Simulation summary

Crystal; Space group; Case; Theory; Near-Fermi-level density of states (DOS, window half-width ≈ 0.4 eV) [states/eV per atom]
Ba2AuSb; P4/mmm; Sr substituting for Ba, 6.25% Sr; HISS; 0.256
BaPtAl2; R3m; neutral Ba vacancy, 32-atom cell; rev-vdW-DF2; 0.564